HSE predicts that Al_Ga-V_Ga in alpha-GaN (charge 0, spin 3/2, about Cs symmetry, nucleus: N with 3 Ga at 1.92 to 1.93 Å, with the most spin, mean of 2 alike) has a p contribution to the site's PAW-sphere spin magnetisation of 0.464 electrons.
RPBE//rev-vdW-DF2 gives the bond scission of adsorbed CH3C(O)CHCHCHCH that gives CH2C(O)CHCHCHCH* and H* on iridium (211) (remark: not checked against measurements) a surface reaction energy ΔE, each adsorbate in its own cell of -0.39 eV.
HSE predicts that V_N in β-Si3N4 (energetically preferred configuration in each charge state) (remark: the supercell may bias an open shell's anisotropy; not checked against measurements) has an ε(+1/0) − E_VBM at ΔV/V = -1.5% (hydrostatic) of 2.864 eV, an ε(+1/0) − E_VBM at ΔV/V = +1.5% (hydrostatic) of 2.835 eV, a (+1/0) charge transition level above the VBM at +2% biaxial strain in the (001) plane of 2.791 eV and a thermodynamic transition level (+1/0) relative to the valence band maximum, uniaxial stress along [100] giving -1% strain, energetically preferred orientation of 2.752 eV.
r2SCAN+rVV10 gives the band of the antisymmetric C-H stretch of CH3 bonded to N (the lower in wavenumber of 2 such; 3 modes per cell) at the reacting site after the step N-H* + Hf(NEtMe)4 → N-Hf(NEtMe)3* + HNEtMe on α-cristobalite SiO2(101) with 4.9 NH2 per nm² (1.6 nm² cell) (remark: not checked against measurements; one of several forms of this termination; the product may have lower forms) a surface-normal component of the infrared intensity per cell of 17 km/mol.